First-principles data

Calculations on silicon in an interstitial position in cristobalite-like GeSe2 (I-42d, #122) with DD-RSH-CAM (remark: a lower state may be missing; a charge may not be stable; this method missed its lab check on levels) yield an E_ZPL (electron capture, initial charge +1) of 1.55 eV, a reorganisation energy λ for electron capture by a centre of charge +1 of 0.48 eV, an average phonon energy ⟨ħω⟩ for electron trapping at a defect of charge +1 of 18 meV, a classical electron capture barrier ΔEb (initial charge +1) of 0.60 eV, a luminescence band maximum for radiative capture of an electron by the defect with charge +1 of 1.07 eV and a free-to-bound emission linewidth at 300 K (electron capture in charge state +1) of 0.38 eV.
Calculations on substitutional rhenium on the zirconium site in tetragonal O2Zr with r2SCAN with HSE06 band edges yield an E_ZPL (electron capture, initial charge +2) of 3.10 eV, a reorganisation energy λ for electron capture by a centre of charge +2 of 0.96 eV, an average phonon energy ⟨ħω⟩ for electron trapping at a defect of charge +2 of 74 meV, a classical electron capture barrier ΔEb (initial charge +2) of 1.20 eV and a free-to-bound emission linewidth at 300 K (electron capture in charge state +2) of 0.66 eV.